Computed values

When $\mathrm{Nb_{Si}}$ in low quartz (silicon dioxide) (charge 0, spin 1/2, about C2 symmetry, nucleus: O with 1 Si at 1.61 Å and 1 Nb at 1.89 Å, 1.89 Å from the atom with the most spin, mean of 2 alike) is calculated with r²SCAN on HSE06 geometries, the ¹⁷O nuclear quadrupole coupling e²Qq/h is -2.89 MHz and the spin density integrated over the atom's Voronoi cell is 0.058 electrons.
We ran r²SCAN on HSE06 geometries on $\mathrm{Au_{Hf}}$ in monoclinic hafnium dioxide (charge 0, spin 1/2, about C1 symmetry, nucleus: O with 2 Hf at 2.07 to 2.10 Å and 1 O at 2.36 Å, with the most spin) (remark: this charge is never the stable one) and found that its ¹⁷O nuclear quadrupole coupling e²Qq/h is -12.0 MHz and its spin density integrated over the atom's Voronoi cell is 0.722 electrons.